Calculated properties

Calculations on chd* → cyclo[CH₂CHCHCHCHCH]* + H* on Ru(0001) with 2.9 PF₃ nm⁻² preadsorbed (1.02 nm² cell, chd: 1,3-cyclohexadiene) with rev-vdW-DF2 (remark: this method missed its lab check on clean surfaces' barriers; any barrier to entering the layer is left out) yield an ETS relative to the gas-phase reactant of -2.38 eV.
With HSE06 (partly with r²SCAN force constants) + T-matrix, we obtain for Hf substituting for Ga in zinc-blende gallium arsenide (No. 216) (neutral, 1 unpaired electron) (remark: not checked against measurements; leaves out scattering by the defect's spin or reorientation; from a small supercell, whose images affect the defect strongly; the force constants are rough) a lowest phonon scattering resonance frequency (sharp or broad) from phase-shift analysis of 1.5 THz.
Calculations on the reaction O(surface) + H2S(g) → S(surface) + H2O(g) on initially bare bixbyite Y₂O₃(111) after replacing 4.6 O per nm² with S (1.94 nm² cell) with RPA@PBEsol//r²SCAN+rVV10 (remark: not checked against measurements; a rebuilt layer, which a real surface needn't reach) yield an integral reaction energy at this coverage, averaged from zero coverage of 0.10 eV.
Calculations on Si penetration into Rh(110) (1.6 Si atoms/nm², from its most stable site on the surface to that 2.15 to 4.3 Å deep) with r²SCAN+rVV10 on rescaled rev-vdW-DF2 geometries (remark: not checked against measurements; a whole plane shifted sideways, so it may depend on the slab's size; the saddle leads to a state with a displaced host atom) yield an overall classical barrier height (ZPE excluded) of 4.16 eV.
Calculations on a Mg atom (in C5H5Mg; bonded to 5 C, and to 2 Si of the surface) of the adsorbed product of the step MgCp2 → Mg(C5H5)* + C5H5* on bare Si(100) in the p(2×2) buckled-dimer reconstruction (coverage 0.85 per nm²) with HSE06 ΔSCF on r²SCAN+rVV10 geometries (remark: not checked against measurements; the product may have lower forms) yield a core-level Mg 2p3/2 binding-energy shift relative to Mg bonded to 10 C in gaseous MgCp2 of -1.45 eV.
Calculations on a Pca2_1 Hf₀.₅Zr₀.₅O₂ (100) slab in vacuum (6 cation layers) (polar axis c, Hf and Zr in alternate planes, 1×2 cell, bare, doped with 1 Ca for Hf and 1 O vacancy per 51 Å² cell, dopants in the outermost cation layer at the face with the lower vacuum level before doping) with r²SCAN+rVV10 (remark: not checked against measurements) yield an average effective coordination number of Ca of 3.9, an avg. bond length (Ca) of 2.276 Å, an average Bader charge of Ca of 1.61 e, a shortest Ca–V_O distance of 2.44 Å and a mean change of the bond vectors well away from the dopants of 0.02 Å.
With r²SCAN+rVV10, we obtain for a Si atom (in Cl5Si2; bonded to 3 Cl and Si) of the adsorbed product of the step O-H* + Si2Cl6 → O-Si(SiCl3)Cl2* + HCl (SiCl3 = trichlorosilyl) on hydroxylated bixbyite In₂O₃(111) substrate with 3.4 × 10¹⁴ bridging OH groups/cm² (coverage 0.56 per nm²) (remark: the product may have lower forms) a shortest Si–Cl bond of 2.04 Å, a maximum Si–Cl bond length of 2.13 Å, an internuclear distance of the silicon-silicon bond of 2.38 Å and a vertical offset Δz from the highest non-H atom of the pre-adsorption surface of 2.1 Å.
With HSE06-D3(BJ)//r²SCAN+rVV10 with a CCSD(T) cluster correction, we obtain for the etch step (*O)3Si(OH) + HF(g) + NH3(g) → (*O)3SiF + H2O(g) + NH3(g) (HF replacing OH, with NH3 as the proton's relay) on SiO₂ (amorphous, free surface OH: 1.4 nm⁻²) (at the Si that starts bonded to O at 1.62, O at 1.63, O at 1.65 and O at 1.66 Å, whose 1.62 Å bond breaks, 1.45 nm² cell) (remark: not checked against measurements; one patch of a glass that a learned potential made; one site of one small amorphous model; the surface is metastable, as it has a lower form) an E_coads (both molecules before reaction, negative when bound) of -1.28 eV, a ΔE_rxn with reactants and products at infinite separation of -0.39 eV, an energy of the adsorbed products relative to the separated reactants of -0.82 eV and an E(both gaseous products desorbed) − E(both adsorbed) of 0.43 eV.
Calculations on an interstitial Al atom in zinc-blende boron phosphide (No. 216) (charge +2, 1 unpaired electron, no free-carrier scattering, 1e20 defects/cm³) with HSE06 (partly with r²SCAN force constants) + T-matrix and Boltzmann transport (remark: the same calculation in r2SCAN missed its lab check on dopants that give free carriers; leaves out scattering by the defect's spin or reorientation; from a small supercell, whose images affect the defect strongly; the force constants are rough) yield a κ_lat(200 K) of 400 W/(m K), a κ_lat(400 K) of 177 W/(m K) and a κ_lat(600 K) of 124 W/(m K).
Calculations on the reaction Cu(P(CH3)3)(Cp)* + O* → Cu(cyclo[CCHCHCHCH])(P(CH3)3)* + OH* on Cu(111) with harmonic transition-state theory on r²SCAN+rVV10//rev-vdW-DF2 (remark: the same calculation in rev-vdW-DF2 missed its lab check on barriers) yield a lg(kf/s⁻¹) at 200 °C, site-normalised, unit coverages of 4.9, a lg(kf/s⁻¹) at 300 °C, site-normalised, unit coverages of 6.3 and a lg(kf/s⁻¹) at 400 °C, site-normalised, unit coverages of 7.2.
Calculations on a missing Al atom in theta-alumina (No. 12) (on the Al site with 4 O neighbours at a mean 1.77 Å, net spin 2 μB at charge -1 and 1 μB at charge -2, in a metastable form at charge -2) with DD-r²SCAN yield a mass-weighted displacement ΔQ between charge states -1 and -2 of 1.57 amu^½ Å and a largest atom displacement on changing charge state, -1/-2 of 0.16 Å.
Calculations on Cu on Hf's site in HfSiO4 (I41/amd) with HSE06 (remark: less sure for a partly filled d or f shell; the host's gap may be too narrow; this method missed its lab check) yield an ε(-1/+1) − Ev of 1.06 eV, an Ec − ε(-1/+1) of 6.18 eV, an ε(-2/-1) − Ev of 1.57 eV, an Ec − ε(-2/-1) of 5.68 eV, an ε(-3/-2) − Ev of 5.31 eV and an Ec − ε(-3/-2) of 1.94 eV.